Simulation summary

HSE06 run on interstitial F near the interface of amorphous HfO2 on amorphous InGaZn4O7, 3.3 Å into the amorphous InGaZn4O7 from interface 1, bonded to 1 In + 1 Zn at charge -1 (remark: one site in one model) finished: total spin moment in charge state -1 = 0.00 μB, nearest-neighbour distance of the F atom (F–Zn), q = -1 = 1.994 Å, Q(F) from IAO analysis, charge state -1 = -0.74 e
HSE06 run on an O vacancy near the interface of SiO2 on the polar faces of 4H-SiC (model 3), 0.8 Å into the amorphous SiO2 from interface 1, the Si face, (0001), of 4H-SiC against SiO2, at a site bonded to 2 Si (remark: one site in one model) finished: total spin moment in charge state 0 = 0.00 μB, d_min(Si–Si) across the vacancy, q = 0 = 2.36 Å
HSE06 run on Sn-on-Ga substitutional defect near the amorphous Al₂O₃/amorphous InGa₃Zn₂O₈ heterointerface, 0.7 Å from interface 1 in a-InGa₃Zn₂O₈, coordinated by 4 O (remark: one site in one model) finished: total spin moment in charge state +1 = 0.00 μB, nearest-neighbour distance of the Sn atom (Sn–O), q = +1 = 1.938 Å, Q(Sn) from IAO analysis, charge state +1 = 1.79 e
HSE06 run on V_N near the Al₂SiO₅/GaN(0001) interface, in GaN, 6.1 Å from interface 2 (GaN (000-1), N face, against Al₂SiO₅), 4 Ga neighbours (remark: one site in one model) finished: total spin moment in charge state 0 = 1 μB, d_min(Ga–Ga) across the vacancy, q = 0 = 2.89 Å, Hirshfeld spin population of the most spin-polarized atom, Ga, charge state 0 = 0.15 μB
HSE06+D3(BJ) run on W on Hf's site near the interface of amorphous HfO2 on monolayer WS2, 2.2 Å into the amorphous HfO2 from interface 1, at a site bonded to 7 O (remark: one site in one model; the defect moves or rebonds away from this site) finished: total spin moment in charge state 0 = 0.00 μB, nearest-neighbour distance of the W atom (W–H), q = 0 = 1.663 Å, Q(W) from IAO analysis, charge state 0 = 1.76 e
HSE06 run on V_As near the Al₀.₂₅Ga₀.₇₅As/GaAs(001) interface, with the Al₀.₂₅Ga₀.₇₅As pseudomorphic, 0.7 Å from the interface 1 plane, in GaAs, coordinated to 4 Ga (remark: one site in one model) finished: total spin moment in charge state -1 = 0.00 μB, d_min(Ga–Ga) across the vacancy, q = -1 = 2.79 Å
HSE06 run on H interstitial close to the Ge(111)/GeO₂ interface, 5.8 Å inside a-GeO₂ from interface 1, O coordination number 1 (q = +1) and 1 (q = -1) (remark: one site in one model; the H stays a proton, with its electrons on the stack's own atoms) finished: total spin moment in charge state -1 = 0.00 μB, nearest-neighbour distance of the H atom (H–O), q = -1 = 0.975 Å, Q(H) from IAO analysis, charge state -1 = 0.35 e
HSE06 run on interstitial C near the a-Al₂O₃/a-InGaZn₄O₇ interface, 1.3 Å into the amorphous Al2O3 from interface 2, bonded to 2 O + 1 Zn at charge +2, bonded to 1 Al + 1 In + 2 O at charge 0 (remark: one site in one model) finished: total spin moment in charge state 0 = 0.00 μB, nearest-neighbour distance of the C atom (C–O), q = 0 = 1.444 Å, Q(C) from IAO analysis, charge state 0 = -0.19 e
HSE06 run on Nb on Hf's site near the interface of amorphous HfO2 on amorphous SiO2, 0.2 Å into the amorphous HfO2 from interface 2, at a site bonded to 7 O (remark: one site in one model) finished: total spin moment in charge state -3 = 2 μB, nearest-neighbour distance of the Nb atom (Nb–O), q = -3 = 2.124 Å, Q(Nb) from IAO analysis, charge state -3 = 1.13 e, Hirshfeld spin population of the most spin-polarized atom, Nb, charge state -3 = 1.55 μB
HSE06 run on In on Si's site near the interface of amorphous SiO2 on amorphous InGaZnO4 (model 2), 3.0 Å into the amorphous SiO2 from interface 1, at a site bonded to 4 O (remark: one site in one model) finished: total spin moment in charge state +1 = 0.00 μB, nearest-neighbour distance of the In atom (In–O), q = +1 = 1.956 Å, Q(In) from IAO analysis, charge state +1 = 1.41 e
HSE06 run on an O vacancy with added 2 H near the interface of SiO2 on Si(001) (model 2), 0.2 Å into the amorphous SiO2 from interface 1 (remark: one site in one model) finished: total spin moment in charge state +1 = 1 μB, Hirshfeld spin population of the most spin-polarized atom, Si, charge state +1 = 0.52 μB
HSE06 run on O interstitial close to the Ge(001)/Al₂O₃ interface, 0.5 Å into the Ge from interface 2, the lower (001) face of Ge against Al2O3, bonded to 3 Ge at charge 0, bonded to 1 Al + 2 Ge at charge -2 (remark: one site in one model) finished: total spin moment in charge state 0 = 0.00 μB, nearest-neighbour distance of the O atom (O–Ge), q = 0 = 1.851 Å, Q(O) from IAO analysis, charge state 0 = -0.78 e
HSE06 run on Sb_S defect in a free-standing 1T-PtS₂ monolayer (remark: the spin is unsure; such sites, shapes and spins missed their lab check) finished: total spin magnetisation (q = +1) = 2 μB
HSE06 run on an N vacancy with added S near the interface of Al2O3 on GaN(0001), 1.5 Å into the GaN from interface 1, the Ga face, (0001), of GaN against Al2O3 (remark: one site in one model; its depth differs with its charge) finished: total spin moment in charge state -1 = 0.00 μB, nearest-neighbour distance of the S atom (S–Ga), q = -1 = 2.148 Å, Q(S) from IAO analysis, charge state -1 = -0.17 e
HSE06 run on N on O's site with added H near the interface of amorphous Al2O3 on β-Ga2O3(-201), β-Ga₂O₃, 3.3 Å from interface 1 (remark: one site in one model; the passivant doesn't stay bonded at the defect; its depth differs with its charge) finished: total spin moment in charge state +4 = 2 μB, Hirshfeld spin population of the most spin-polarized atom, N, charge state +4 = 1.18 μB
rev-vdW-DF2 on r2SCAN+rVV10 geometries run on one H atom on free-standing pristine monolayer 1H-MoS2, at the transition state for passing through finished: net spin magnetic moment μ_s = 1 μB
HSE06 run on nitrogen substituting for oxygen together with added hydrogen near the amorphous HfO₂/amorphous In₃GaZn₂O₈ interface, at a depth of 2.6 Å in amorphous In₃GaZn₂O₈ from interface 1 (remark: one site in one model; the passivant doesn't stay bonded at the defect) finished: total spin moment in charge state +4 = 0.00 μB
r2SCAN run on interstitial Ti atom in Si-rich hydrogenated amorphous silicon nitride (a-SiN:H) containing 13 at.% H, charge +2 e, most stable site in each amorphous cell, cell-averaged (remark: the glass is a bond-switching model) finished: total spin moment M_tot = 1 μB
HSE06-D3(BJ) on r2SCAN+rVV10 geometries run on one Si atom on free-standing graphene with a six-atom hole (one ring), where it lands (remark: the spin state depends on the k-mesh) finished: net spin magnetic moment μ_s = 0.00 μB, max. antiparallel local moment (PAW sphere, absolute value) = 0.57 μB, max. local moment magnitude (PAW sphere) = 0.58 μB
HSE06 run on Sb in the Ge dangling-bond site backed by two Ge and one O, near the interface between HfO₂ and Ge(001), interface 2 (lower Ge(001) face in contact with HfO₂), 0.3 Å into the Ge (remark: one site in one model) finished: total spin moment in charge state -1 = 1 μB, nearest-neighbour distance of the Sb atom (Sb–Ge), q = -1 = 2.627 Å, Q(Sb) from IAO analysis, charge state -1 = 0.36 e, Hirshfeld spin population of the most spin-polarized atom, Sb, charge state -1 = 0.67 μB
r2SCAN+rVV10 run on single B atom + free-standing monolayer h-BN with a 6-atom, one-ring pore and 6 rim atoms each terminated by one H, at its landing site finished: net spin magnetic moment μ_s = 1 μB
HSE06 run on silicon vacancy close to the interface between an Al₂O₃ overlayer and 4H-SiC(0001), depth 5.9 Å in 4H-SiC from interface 1, Si-face (0001) 4H-SiC/Al₂O₃, 4-fold C-coordinated site (remark: one site in one model) finished: total spin moment in charge state -2 = 2 μB, d_min(C–C) across the vacancy, q = -2 = 3.31 Å, Hirshfeld spin population of the most spin-polarized atom, C, charge state -2 = 0.54 μB
HSE06 run on O-vacancy center plus extra H in the near-interface region of the HfO₂/Si(001) structure, 6.5 Å from the upper (001) face of Si, interface 1, into amorphous HfO₂ (remark: one site in one model; the passivant doesn't stay bonded at the defect; its depth differs with its charge) finished: total spin moment in charge state +2 = 1 μB, nearest-neighbour distance of the H atom (H–O), q = +2 = 0.979 Å, Q(H) from IAO analysis, charge state +2 = 0.37 e, Hirshfeld spin population of the most spin-polarized atom, Hf, charge state +2 = 0.27 μB
HSE06 run on Al vacancy near the interface of Si₃N₄ on the polar faces of Al₀.₂₅Ga₀.₇₅N, site 3.2 Å inside Al₀.₂₅Ga₀.₇₅N from interface 1, where the metal face (0001) of Al₀.₂₅Ga₀.₇₅N meets Si₃N₄, with 4 N nearest neighbours (remark: one site in one model; the defect moves or rebonds away from this site) finished: total spin moment in charge state -2 = 1 μB, d_min(N–N) across the vacancy, q = -2 = 3.47 Å, Hirshfeld spin population of the most spin-polarized atom, N, charge state -2 = 0.75 μB
HSE06 run on V_N near the HfO₂/GaN(0001) interface, 0.9 Å into GaN from interface 2, N-face GaN (000-1) / HfO₂, mixed 3 Ga, 1 Hf coordination (remark: one site in one model; the defect moves or rebonds away from this site) finished: total spin moment in charge state +2 = 1 μB, min. Ga-Hf distance across vacancy (charge state +2) = 3.24 Å, Hirshfeld spin population of the most spin-polarized atom, Hf, charge state +2 = 0.37 μB
HSE06 run on O monovacancy near the interface of Al₂O₃-capped, In-terminated InP(001), 3.3 Å into the amorphous Al2O3 from interface 2, the lower cation-terminated (001) face of InP against Al2O3, at a site bonded to 3 Al (remark: one site in one model) finished: total spin moment in charge state +1 = 1 μB, d_min(Al–Al) across the vacancy, q = +1 = 2.81 Å, Hirshfeld spin population of the most spin-polarized atom, Al, charge state +1 = 0.29 μB
HSE06 run on N vacancy with added H and F near the interface of Si3N4 on the polar faces of GaN, 1.4 Å deep in GaN, interface 1, Ga-face (0001) GaN/Si₃N₄ (remark: one site in one model) finished: total spin moment in charge state +3 = 0.00 μB
HSE06 run on Al_Sn in free-standing monolayer SnO (remark: such sites, shapes and spins missed their lab check) finished: total spin magnetisation (q = +1) = 0.0 μB, nearest-neighbor Al–O distance in charge state +1 = 1.76 Å, Bader charge on Al (q = +1) = 2.55 e, total spin magnetisation (q = 0) = 1 μB, nearest-neighbor Al–O distance in charge state 0 = 1.71 Å, Bader charge on Al (q = 0) = 2.54 e
HSE06 run on interface-adjacent O vacancy for o-Hf₀.₅Zr₀.₅O₂(100) on a-Al₂O₃, 5.1 Å from interface 1 in a-Al₂O₃, coordinated by 3 Al (remark: one site in one model) finished: total spin moment in charge state 0 = 0.00 μB, d_min(Al–Al) across the vacancy, q = 0 = 2.52 Å
HSE06 run on interstitial hydrogen close to the interface between pseudomorphic Al₀.₅Ga₀.₅N and GaN(0001), 6.3 Å into Al₀.₅Ga₀.₅N off interface 1, where GaN presents its Ga face (0001) to Al₀.₅Ga₀.₅N, +1 configuration bonded to 1 Ga + 1 N, -1 configuration bonded to 1 Al + 2 Ga (remark: one site in one model; its depth differs with its charge) finished: total spin moment in charge state -1 = 0.00 μB, nearest-neighbour distance of the H atom (H–Al), q = -1 = 1.767 Å, Q(H) from IAO analysis, charge state -1 = -0.28 e
HSE06 run on O vacancy with added H and OH near the interface of HfO2/SiO2 on Si(001), 0.1 Å from the upper (001) face of Si, interface 1, into amorphous SiO₂ (remark: one site in one model) finished: total spin moment in charge state 0 = 0.00 μB
HSE06 run on In on Al's site near the interface of Al2O3 on As-terminated In0.5Ga0.5As(001), 5.1 Å into the amorphous Al2O3 from interface 1, the upper As-terminated (001) face of In0.5Ga0.5As against Al2O3, at a site bonded to 5 O (remark: one site in one model) finished: total spin moment in charge state -1 = 1 μB, nearest-neighbour distance of the In atom (In–O), q = -1 = 2.057 Å, Q(In) from IAO analysis, charge state -1 = 0.97 e, Hirshfeld spin population of the most spin-polarized atom, In, charge state -1 = 0.40 μB